Calculated properties

the fluorinated anatase TiO₂ (101) surface bearing 5.2 terminal F/nm² and 5.2 bridging F/nm², after 1.7 O/nm² were each substituted by 2 F (1.16 nm² cell) was studied in r²SCAN+rVV10 (remark: a rebuilt layer, which a real surface needn't reach; from a provisional projection), where its average F–Ti ICOHP of added F bonded to 2 Ti equals -3.26 eV and its average covalent bond order ICOBI between F and Ti for newly added F bonded to 2 Ti equals 0.40.